formula; space group; system; theory; calculated direct band gap [eV]; experiment
ScGaBi2S6; Pm; -; HSE06; 1.697; -
tetragonal Ru2Ge3; -; at 12 GPa; HSE06; 0.715; Ru2Ge3 (high-temperature, P-4c2) at ambient pressure: band gap = 0.34 eV (thermal gap)